formula & symmetry & system & theory & ΔE$_f$ [eV] \\
\hline
MoSiC2 & P-4m2 & neutral Si-on-C antisite, 32-atom cell, from the pure elements & DFT (PBEsol) & 0.28 \\